First-principles data

According to ωB97M-V//ωB97X-D3(BJ), the gas-phase dissociative ionization e⁻ + SnMe2(SiH3) → SnMe(SiH3)⁺ (rearranged) + CH3 + 2 e⁻ (remark: not checked against measurements) has an Eth (thermochemical, 0 K) of 8.84 eV. According to PBE0-D3(BJ)//ωB97X-D3(BJ), the gas-phase dissociative ionization e⁻ + Si(tBu)Cl3 → Si(tBu)Cl2⁺ + Cl + 2 e⁻ (remark: not checked against measurements) has an Eth (thermochemical, 0 K) of 11.74 eV.